Within r²SCAN on r²SCAN+rVV10 geometries, a Si atom (in F2Si; bonded to 2 F, and to O and Si of the surface) of reacted SiF2 (turned into F2HOSi (with OH from the slab, on Si)) on Si(100)-2×1 surface saturated with H–Si–Si–OH dimers, all oriented the same way within a row (surface coverage 0.85 nm⁻²) (remark: the surface is metastable, as it has a lower form; other products may be lower) is found to have a ground-state partial charge on Si from Bader analysis of 2.29 e, a Q_Bader of Si (final state, incl. core-hole charge) of 2.13 e and a Bader electron gain ΔN of the adsorbate in response to core ionization (overestimates the transferred charge) of 0.93.